Compound; Symmetry; Case; Method; E_vac − E_VBM [eV]; experiment
(102)-oriented tetragonal SrMnAsF surface; P4/nmm, no. 129; -; r²SCAN; 3.4; -
(11-3)-oriented double perovskite Sr2EuSbO6 surface; -; -; r²SCAN; 5.2; -
(001)-oriented K2NiF4-type K2CoF4 surface; -; -; r²SCAN; 3.3; -
(011)-oriented orthorhombic BaCa2RhO5 surface; Immm, no. 71; -; r²SCAN; 2.8; -
(100)-oriented monoclinic SrSnBr4 surface; C2/m, no. 12; -; r²SCAN; 6.6; -
(112)-oriented tetragonal CsN3 surface; I4/mcm, no. 140; -; r²SCAN; 4.6; -
galena (PbS); Fm-3m; (100) surface; r2SCAN+rVV10; 4.4; PbS (Fm-3m): ionisation energy 5 eV (photoemission threshold)
(001)-oriented orthorhombic InSbSe surface; Pnma, no. 62; -; r2SCAN+rVV10; 5.3; -
(001)-oriented orthorhombic GePSe surface; Pnna, no. 52; -; r2SCAN+rVV10; 5.9; -
(010)-oriented monoclinic SrLaNiRuO6 surface; Pc, no. 7; -; r²SCAN; 5.2; -
(102)-oriented tetragonal ordered In0.75Al0.25P surface; I-42m, no. 121; -; r²SCAN; 5.6; -
(100)-oriented orthorhombic ZrSnO4 surface; Cmmm, no. 65; -; r2SCAN+rVV10; 7.7; -
(11-1)-oriented monoclinic Ga2Si2O7 surface; C2/c, no. 15; -; r2SCAN+rVV10; 8.3; -
(11-20)-oriented rhombohedral ordered ZnTe0.5Se0.5 surface; R3m, no. 160; -; r²SCAN; 5.5; -
(001)-oriented monoclinic Gd(CN2)Cl surface; P2_1/m, no. 11; -; r²SCAN; 7.8; -
GeSiSe3; C2/m; (001) surface; r2SCAN+D4; 5.2; -
ZnGaAlS4; I-4; (100) surface; r²SCAN; 6.5; -
paraelectric LiNbO3; R-3c; (01-18) surface; r²SCAN; 7.3; -
NaInS2; R-3m; (10-14) surface; r2SCAN+rVV10; 5.6; -
Al2S3; R-3c; (0001) surface; r²SCAN; 7.3; -
(100)-oriented tetragonal CuInGeSe4 surface; I-4, no. 82; -; r²SCAN; 5.7; -
(101)-oriented monoclinic Ba6Y2Ga4O15 surface; P2/c, no. 13; -; r²SCAN; 4.2; -
(010)-oriented orthorhombic BaZnF4 surface; Cmc2_1, no. 36; -; r2SCAN+rVV10; 7.6; -
(101)-oriented melilite-type Sr2MgGe2O7 surface; -; -; r2SCAN+rVV10; 5.7; -
(0001)-oriented trigonal AlSiSe3 surface; P-31m, no. 162; -; r²SCAN; 6.2; -
(210)-oriented cubic SnS2 surface; Fd-3m, no. 227; -; r²SCAN; 6.0; SnS2 (P-3m1): ionisation energy 6.44 eV (single crystal, 300 K, slight surface contamination, possible band bending, XPS)
Ag2ReCl6; R-3; (0001) surface; r2SCAN+rVV10; 6.7; -
HgCdTe2; R3m; (11-20) surface; r²SCAN; 5.3; -
InSiO3; P-31m; (10-10) surface; r²SCAN; 7.9; -
(110)-oriented orthorhombic Mg2HgSe3 surface; Cmc2_1, no. 36; -; r²SCAN; 6.3; -
TlSb3S5; P21/c; (11-1) surface; r2SCAN+rVV10; 5.4; -
(110)-oriented cubic antiperovskite Ca3PN surface; -; -; r2SCAN+rVV10; 2.0; -